Calculated properties

- SrCoPH (space group P4/nmm, #129): r²SCAN Co 3d orbital occupancy per atom 8.0, Co 3d-band center vs. E_F (occupied states) -2.26 eV, P 3p orbital occupancy per atom 4.0, P 3p-band center vs. E_F (occupied states) -4.20 eV, H 1s orbital occupancy per atom 1.6, H 1s-band center vs. E_F (occupied states) -3.14 eV
- CsThMo2O8Cl (space group P21/c): r²SCAN Cs 5p orbital occupancy per atom 6.0, band center ε_5p − E_VBM of occupied Cs states -5.63 eV, Th 6d orbital occupancy per atom 1.3, band center ε_6d − E_VBM of occupied Th states -3.00 eV, Th 5f orbital occupancy per atom 0.6, band center ε_5f − E_VBM of occupied Th states -1.86 eV
- AgSn2GeSe4 (space group P2/m, #10): r²SCAN Ag 4d orbital occupancy per atom 9.8, Ag 4d-band center vs. E_F (occupied states) -4.03 eV, Sn 5s orbital occupancy per atom 1.8, Sn 5s-band center vs. E_F (occupied states) -6.27 eV, Sn 5p orbital occupancy per atom 1.8, Ge 4s orbital occupancy per atom 1.9
- Fr2(NO2)(NO3) (space group Ima2, #46): r²SCAN N 2p orbital occupancy per atom 2.2, band center ε_2p − E_VBM of occupied N states -7.29 eV, O 2p orbital occupancy per atom 4.5, band center ε_2p − E_VBM of occupied O states -3.88 eV
- Ca3Y4Se8 (space group C2/m): r2SCAN+rVV10 Y 4d orbital occupancy per atom 2.0, Se 4p orbital occupancy per atom 4.9, Se 4p-band center vs. E_F (occupied states) -4.31 eV
- VMnRuSi (space group F-43m, #216): r²SCAN Si 3p orbital occupancy per atom 2.9, Si 3p-band center vs. E_F (occupied states) -4.71 eV
- Zr3NiPd3As4 (space group Pm, #6): r²SCAN As 4s orbital occupancy per atom 1.5, As 4s-band center vs. E_F (occupied states) -12.02 eV, As 4p orbital occupancy per atom 3.7, As 4p-band center vs. E_F (occupied states) -4.09 eV
- Y3NiCu3 (space group C2/m, #12): r²SCAN Y 4d orbital occupancy per atom 2.2, Y 4d-band center vs. E_F (occupied states) -2.07 eV, Ni 3d orbital occupancy per atom 8.9, Ni 3d-band center vs. E_F (occupied states) -1.77 eV, Cu 3d orbital occupancy per atom 9.7, Cu 3d-band center vs. E_F (occupied states) -3.37 eV
- ScHfFeIr (space group F-43m): r²SCAN Ir 5d orbital occupancy per atom 8.0, Ir 5d-band center vs. E_F (occupied states) -3.35 eV
- Cs2NbSBr5 (space group I4mm, #107): r2SCAN+rVV10 Cs 5p orbital occupancy per atom 6.0, band center ε_5p − E_VBM of occupied Cs states -6.81 eV, Nb 4d orbital occupancy per atom 3.7, S 3p orbital occupancy per atom 4.4, band center ε_3p − E_VBM of occupied S states -1.57 eV, Br 4p orbital occupancy per atom 5.4
- Zr2Ir3Ga (space group P63/mmc): r²SCAN Ga 4p orbital occupancy per atom 2.4, Ga 4p-band center vs. E_F (occupied states) -4.21 eV
- La6Si2SbTe3 (space group C2/m, #12): r2SCAN+rVV10 Sb 5s orbital occupancy per atom 1.5, Sb 5s-band center vs. E_F (occupied states) -9.03 eV, Sb 5p orbital occupancy per atom 3.7, Sb 5p-band center vs. E_F (occupied states) -2.14 eV, Te 5s orbital occupancy per atom 1.6, Te 5s-band center vs. E_F (occupied states) -11.66 eV
- Ca9Fe2N8 (space group C2/m): r²SCAN Fe 3d orbital occupancy per atom 6.2, band center ε_3d − E_VBM of occupied Fe states -3.96 eV, N 2p orbital occupancy per atom 4.6, band center ε_2p − E_VBM of occupied N states -3.08 eV
- Rb2AmO4 (space group I4/mmm): r²SCAN Rb 4p orbital occupancy per atom 5.9, band center ε_4p − E_VBM of occupied Rb states -10.08 eV, Am 6d orbital occupancy per atom 1.6, band center ε_6d − E_VBM of occupied Am states -3.58 eV, Am 5f orbital occupancy per atom 5.8, band center ε_5f − E_VBM of occupied Am states -2.16 eV
- Nb3Co2Si (space group Fd-3m): r²SCAN Nb 4d orbital occupancy per atom 4.3, Nb 4d-band center vs. E_F (occupied states) -2.26 eV, Co 3d orbital occupancy per atom 7.8, Co 3d-band center vs. E_F (occupied states) -2.47 eV, Si 3p orbital occupancy per atom 3.1, Si 3p-band center vs. E_F (occupied states) -4.30 eV
- FrZnVP6O18 (space group P1, #1): r2SCAN+U Zn 3d orbital occupancy per atom 10, band center ε_3d − E_VBM of occupied Zn states -4.01 eV, V 3d orbital occupancy per atom 3.0, band center ε_3d − E_VBM of occupied V states -2.14 eV, P 3p orbital occupancy per atom 1.0, band center ε_3p − E_VBM of occupied P states -6.61 eV